Computed values

| formula | symmetry | method | electronic DOS at the Fermi energy [per eV per atom] |
|---|---|---|---|
| La3ZrPd12 | P4/mmm | DFT-r2SCAN | 0.21 |
| Ba4SnSb | I41/amd | DFT-r2SCAN | 0.33 |
| SrNi$_{2}$Ir | R$\bar{3}$m | DFT-r2SCAN | 1.25 |
| Hf$_{2}$PdCu | P4/mmm | DFT-r2SCAN | 0.91 |
| Sc$_{4}$AuSnO | Cmcm | DFT-r2SCAN | 0.60 |
| Y$_{2}$ScZnO | P4/mmm | DFT-r2SCAN | 0.44 |
| Ca3AuSn2 | P4/mmm | DFT-r2SCAN | 0.44 |
| Ba$_{2}$MgBi$_{3}$ | Pnma | r2SCAN+rVV10 | 0.34 |